compound & symmetry & method & result \\
\hline
intermetallic ScPd$_8$Al$_2$ & Immm, #71 & r2SCAN meta-GGA & ΔH$_f$ -0.7 eV atom⁻¹ \\
C$_{14}$H$_{18}$Cl$_2$HgN$_2$ & P$\bar{4}$b2, #117 & r2SCAN+rVV10 & number of electrons in occupied 2p states per N atom 3.4; occupied N 2p band center relative to the valence band maximum -4.63 eV; number of electrons in occupied 1s states per H atom 0.7; occupied H 1s band center relative to the valence band maximum -5.33 eV; number of electrons in occupied 5d states per Hg atom 9.9; occupied Hg 5d band center relative to the valence band maximum -5.06 eV \\
olivine-type Lu$_2$ZnS$_4$ & - & r2SCAN shifted to the HSE06 gap & long-wavelength index of refraction 2.35; optical dielectric constant 5.51; optical constant n at 589 nm 2.45; long-wavelength birefringence 0.011; birefringence at a wavelength of 589 nm 0.015; Abbe's number 17 \\
C$_{27}$H$_{33}$N$_3$O$_5$ & P1, #1 & HSE06 hybrid DFT & calculated E$_{gap}$ 3.8 eV \\
cubic rubidium lead fluoride & - & r2SCAN meta-GGA & E$_{hull}$ 68 meV/atom; cohesive energy E$_c$ 3.88 eV atom⁻¹; ρ 5.26 g/cm^3; ΔE$_f$ with SOC -2.567 eV atom⁻¹ \\
FeCu2Al7 & P4/mnc & r2SCAN meta-GGA & K$_0$ 123 GPa \\
lithium rhodium titanium oxide LiRhTiO$_4$ & Imma, #74 & r2SCAN shifted to the HSE06 gap & long-wavelength index of refraction 2.31; optical dielectric constant 5.35; optical constant n at 589 nm 2.43; long-wavelength birefringence 0.063; birefringence at a wavelength of 589 nm 0.086; Abbe's number 13 \\
calcium manganese niobium nitride CaMnNb$_2$N$_4$ & Cmcm, #63 & HSE06 hybrid DFT & calculated E$_{gap}$ 0.0 eV \\